First-principles data

Al(CH3)3Cl(a) → Al(CH3)3(a) + Cl(a) on RhAl(110)-Al/Rh by harmonic transition-state theory on rev-vdW-DF2 (remark: this method missed its lab check on barriers; a pose with a barely broken bond is lower) => log10 of the rate constant of the forward reaction in s⁻¹ at 200 °C 11.0, log10 of the rate constant of the forward reaction in s⁻¹ at 300 °C 11.3, log10 of the rate constant of the forward reaction in s⁻¹ at 400 °C 11.5
Ta(NH2)Cl3* + H* → Ta(NH2)Cl2* + HCl* on the N-terminated ε-TaN(10-11) surface by harmonic transition-state theory on optB88-vdW//rev-vdW-DF2 (remark: the same calculation in rev-vdW-DF2 missed its lab check on barriers; the saddle is mainly another motion than the bond's breaking; a reactant or product has no intact minimum) => log10(kf/s⁻¹) at 200 °C, per site at unit coverages -19.8, log10(kf/s⁻¹) at 300 °C, per site at unit coverages -14.1, log10(kf/s⁻¹) at 400 °C, per site at unit coverages -10.1
the reaction SiHOC(CF3)(CHC(CF3)(O))* → SiOC(CF3)(CHC(CF3)(O))* + H* on Rh(111) by harmonic transition-state theory on optB88-vdW//rev-vdW-DF2 (remark: the same calculation in rev-vdW-DF2 missed its lab check on barriers) => log10 of the rate constant of the forward reaction in s⁻¹ at 200 °C 11.2, log10 of the rate constant of the forward reaction in s⁻¹ at 300 °C 11.6, log10 of the rate constant of the forward reaction in s⁻¹ at 400 °C 11.8, log10 of the reverse rate coefficient in s⁻¹ per surface site at 300 °C, for unit coverages of the reacting species 10.3
*SiH3F → *SiH2F + *H over W(110) by harmonic transition-state theory on r2SCAN+rVV10//rev-vdW-DF2 (remark: the same calculation in rev-vdW-DF2 missed its lab check on barriers; it probably has a faster way to split) => log10 of the rate constant of the forward reaction in s⁻¹ at 200 °C 12.7, log10 of the rate constant of the forward reaction in s⁻¹ at 300 °C 12.7, log10 of the rate constant of the forward reaction in s⁻¹ at 400 °C 12.8, log10 of the reverse rate coefficient in s⁻¹ per surface site at 300 °C, for unit coverages of the reacting species 9.3, reactive sticking coefficient at 300 °C (log10) 0.0
SiH3SiH dissociation into SiH3 and SiH on the Si-terminated (011) surface of MnP-type RhSi (lattice axes b < a < c) by harmonic transition-state theory on r2SCAN+rVV10//rev-vdW-DF2 (remark: the same calculation in rev-vdW-DF2 missed its lab check on barriers) => log10 of the rate constant of the forward reaction in s⁻¹ at 200 °C 6.6, log10 of the rate constant of the forward reaction in s⁻¹ at 300 °C 7.7, log10 of the rate constant of the forward reaction in s⁻¹ at 400 °C 8.5, log10 of the reverse rate coefficient in s⁻¹ per surface site at 300 °C, for unit coverages of the reacting species 3.7
reaction Ti(N(CH3)2)2NCl* → Ti(N(CH3)2)2Cl* + N* on N/Ti-terminated TiN(100) by harmonic transition-state theory on RPBE//rev-vdW-DF2 => log10 of the rate constant of the forward reaction in s⁻¹ at 200 °C -17.5, log10 of the rate constant of the forward reaction in s⁻¹ at 300 °C -12.1, log10 of the rate constant of the forward reaction in s⁻¹ at 400 °C -8.3, log10 of the reverse rate coefficient in s⁻¹ per surface site at 300 °C, for unit coverages of the reacting species 9.7
cyclo[CH2CH2CH2CH2CH]* → cyclo[CH2CH2CH2CHCH]* + H* on Mo(111) by harmonic transition-state theory on RPBE//rev-vdW-DF2 => log10 of the rate constant of the forward reaction in s⁻¹ at 200 °C 10.5, log10 of the rate constant of the forward reaction in s⁻¹ at 300 °C 11.0, log10 of the rate constant of the forward reaction in s⁻¹ at 400 °C 11.3, log10 of the reverse rate coefficient in s⁻¹ per surface site at 300 °C, for unit coverages of the reacting species 7.0
breakdown of Al(CH3)3 already adsorbed on copper (111) into Al(CH3)2* and CH3* by harmonic transition-state theory on optB88-vdW//rev-vdW-DF2 (remark: the same calculation in rev-vdW-DF2 missed its lab check on barriers; only an estimate, as no saddle converged) => log10 of the rate constant of the forward reaction in s⁻¹ at 200 °C 9.9, log10 of the rate constant of the forward reaction in s⁻¹ at 300 °C 10.5, log10 of the rate constant of the forward reaction in s⁻¹ at 400 °C 10.8, log10 of the reverse rate coefficient in s⁻¹ per surface site at 300 °C, for unit coverages of the reacting species 11.5, reactive sticking coefficient at 300 °C (log10) 0.0